Simulation summary

Cd2HgZnS4 (Amm2) was studied in PBEsol, where its hole mass (harmonic mean over directions) equals 0.220 m_e, its shear modulus (Hill average) equals 19.64 GPa, its Young's modulus (Hill average) equals 53.47 GPa, its highest zone-centre vibration of the computed cell equals 307.9 cm⁻¹, its energy of mixing from Cd3ZnS4 and Hg3ZnS4 in the Amm2 structure equals 1.844 meV/atom and its Poisson's ratio (Hill average) equals 0.361.